DFT results

gas-phase ligand-exchange reaction MoF6 + In(CH3)3 → Mo(CH3)F5 + In(CH3)2F
functional: ωB97X-D3(BJ)
Mo-C distance (new bond in the first product): 2.11 Å
Mo-C Mayer bond order (new bond in the first product): 1.10
Hirshfeld charge on the Mo in the first product: 1.07 e
In-F distance (new bond in the second product): 1.98 Å
In-F Mayer bond order (new bond in the second product): 0.78
Hirshfeld charge on the In in the second product: 0.68 e